Calculated properties

Lu5CdSc5SiO18 (space group Pc), (100) surface by r2SCAN → surface energy 1.07 J/m²
UB6O12 (space group R-3, rhombohedral) by r2SCAN → net moment 0.00 μB per atom